LC-ωPBE-D3(BJ)/SMD//B3LYP-D4 predicts that Si-Si bond cleavage in SiH₂(OH)-Si(SiH₃)₃ (a cluster model of silicon) by OH⁻ in aqueous solution (3 further explicit waters, etchant at 1 mol/L, associative path) (remark: this method missed its lab check; in ωB97M-V/SMD it lies below a neighboring minimum, so is no barrier from that side) has a Gibbs energy of the second transition state relative to the separated reactants (Si-Si breaks, 25 °C) of 15.7 kJ/mol.
ωB97M-V/SMD//B3LYP-D4 predicts that H₂SO₄-mediated Sn–O bond scission in the SnO₂ model cluster Sn(OH)₃-OSn(OH)₃ in water (3 further explicit waters, etchant at 1 mol/L, its parts already together, a path on which the metal first binds the new group) (remark: this method missed its lab check; in ωB97M-V/SMD it lies below a neighboring minimum, so is no barrier from that side; includes the metal's uptake of water; the metal may hold too few waters; forms with a further bridge, which can be much lower, were left out) has a Gibbs energy of the second transition state relative to the separated reactants (H transfer, 25 °C) of -97.3 kJ/mol.
LC-ωPBE-D3(BJ)/SMD//B3LYP-D4 predicts that the aqueous oxidation of the Ge-Ge bond of GeH(GeH3)(OH)-GeH3 (a cluster model of germanium) by peracetic acid (3 further explicit waters, etchant at 1 mol/L, multistep oxidation) (remark: this method missed its lab check; in ωB97M-V/SMD it lies below a neighboring minimum, so is no barrier from that side) has a Gibbs energy of the second transition state relative to the separated reactants (2 H transfers, 25 °C) of 75.6 kJ/mol.
PBE0-D3(BJ)/SMD//B3LYP-D4 gives the aqueous cleavage of the Si-Si bond of Si(OH)-Si at a corner of a ten-atom cage cut from silicon and capped with H, as on a (111) face (a cluster model of silicon) by water (3 further explicit waters, in pure water, associative path) (remark: this method missed its lab check; in ωB97M-V/SMD it lies below a neighboring minimum, so is no barrier from that side; the vibrations don't confirm a saddle) a Gibbs energy of the second transition state relative to the separated reactants (Si-Si breaks, 25 °C) of 102.5 kJ/mol.
LC-ωPBE-D3(BJ)/SMD//B3LYP-D4 gives the aqueous cleavage of the Si-O bond of Si-OH at a corner of the cage Si4O6, whose other corners bear H (a cluster model of SiO2) by HF with H3O⁺ (3 further explicit waters, etchant at 1 mol/L, its parts already together, associative path) (remark: this method missed its lab check; in ωB97M-V/SMD it lies below a neighboring minimum, so is no barrier from that side) a Gibbs energy of the second transition state relative to the separated reactants (H transfer, 25 °C) of 38.2 kJ/mol.
LC-ωPBE-D3(BJ)/SMD//B3LYP-D4 predicts that F⁻-induced rupture of the Si–Si bond in the model SiGe cluster SiH(GeH₃)(SiH₃)-SiH₃ in water (3 further explicit waters, etchant at 1 mol/L, associative path) (remark: this method missed its lab check; no saddle was found, so a constrained structure stands in for it) has a Gibbs energy of the second transition state relative to the separated reactants (Si-Si breaks, 25 °C) of 128.5 kJ/mol.
PBE0-D3(BJ)/SMD//B3LYP-D4 predicts that the Si–Br bond-breaking reaction in water between HF and the Si(SiH₃)₃–Br cluster model of halogen-etched Si (1 further explicit water, etchant at 1 mol/L, associative path) (remark: this method missed its lab check; no saddle was found, so a constrained structure stands in for it) has a Gibbs energy of the second transition state relative to the separated reactants (Si-Br breaks, 25 °C) of 96.2 kJ/mol.
LC-ωPBE-D3(BJ)/SMD//B3LYP-D4 predicts that hydrolytic Si–N scission by the acid H₃O⁺(aq) in a Si(NHSiH₃)₂(NH₂)-NHSiH₃ cluster representing silicon nitride (3 further explicit waters, etchant at 1 mol/L, associative path) (remark: this method missed its lab check; in ωB97M-V/SMD it lies below a neighboring minimum, so is no barrier from that side) has a Gibbs energy of the second transition state relative to the separated reactants (H transfer, 25 °C) of 8.2 kJ/mol.